| Formula | Functional | Minimum adsorbate–surface C–Ni distance [Å] | Longest intra-adsorbate C-C bond length [Å] |
|---|---|---|---|
| C(CHCH3)CHCHCHCH ring adsorbed on Ni(111) | rev-vdW-DF2 | 1.98 | 1.51 |